{"compound": "magnesium boron nitride (Mg3BN3)", "space_group": "P4/mmm", "system": "(110) face, 6.5 Å thick film", "method": "DFT-PBEsol", "surface energy γ [J m⁻²]": 0.8}
{"compound": "Fe6SiGe2", "space_group": "P-62m", "system": "(10-10) face, 5.6 Å thick film", "method": "HSEsol", "remark": "doubtful: it includes the strain energy of another functional's geometry", "surface energy γ [J m⁻²]": 1.6}
{"compound": "orthorhombic lanthanum tantalate", "system": "(110) face, 11.4 Å thick film", "method": "GAM", "remark": "doubtful: it includes the strain energy of another functional's geometry", "surface energy γ [J m⁻²]": 0.6}
{"compound": "Sn4SbAs2", "space_group": "I-42m", "system": "(101) face, 15.7 Å thick film", "method": "DFT-HSE06", "remark": "doubtful: it includes the strain energy of another functional's geometry", "surface energy γ [J m⁻²]": 0.4}
{"compound": "Ti6C3O2", "space_group": "C2/m", "system": "(110) face, 13.0 Å thick film", "method": "MACE-MPA-0 (machine-learned potential)", "surface energy γ [J m⁻²]": 2.6}
{"compound": "PtPdZn4", "space_group": "C2/m", "system": "(100) surface, 12.2 Å film", "method": "PET-MAD-S 1.6 (machine-learned potential)", "surface energy γ [J m⁻²]": 1.1}
{"compound": "Sc2Ir6B", "space_group": "Fm-3m", "system": "(111) face, 9.2 Å thick film", "method": "DFT-PBEsol", "surface energy γ [J m⁻²]": 2.7}
{"compound": "CaCo4In6", "space_group": "I-42m", "system": "(100) surface, 9.9 Å film", "method": "DFT-r2SCAN", "surface energy γ [J m⁻²]": 1.2}
{"compound": "FeCo3Ge", "space_group": "Cmcm", "system": "(001) face, 5.9 Å thick film", "method": "DFT-r2SCAN", "surface energy γ [J m⁻²]": 2.0}
{"compound": "KScSe2", "space_group": "R-3m", "system": "(11-20) face, 7.9 Å thick film", "method": "PET-MAD-S 1.6 (machine-learned potential)", "surface energy γ [J m⁻²]": 0.5}
{"compound": "Zr3NiCu2Al3", "space_group": "P-62m", "system": "(10-10) face, 5.6 Å thick film", "method": "DFT (LDA)", "remark": "doubtful: it includes the strain energy of another functional's geometry", "surface energy γ [J m⁻²]": 2.3}
{"compound": "LaTaN2O", "space_group": "Pmc21", "system": "(010) face, 11.3 Å thick film", "method": "MACE-MPA-0 (machine-learned potential)", "surface energy γ [J m⁻²]": 1.3}
{"compound": "Ru4RhAl5", "space_group": "P4/m", "system": "(110) face, 9.4 Å thick film", "method": "DFT-PBEsol", "surface energy γ [J m⁻²]": 2.9}
{"compound": "FrCuO", "space_group": "Cmcm", "system": "(100) surface, 12.2 Å film", "method": "DFT-HSE06", "surface energy γ [J m⁻²]": 0.2}
{"compound": "KLiHgF6", "space_group": "P312", "system": "(11-20) surface, 8.1 Å film", "method": "r²SCAN+SOC", "surface energy γ [J m⁻²]": 0.2}
{"compound": "IrZn8", "space_group": "I4/mmm", "system": "(100) face, 16.3 Å thick film", "method": "HISS", "remark": "doubtful: it includes the strain energy of another functional's geometry", "surface energy γ [J m⁻²]": 1.0}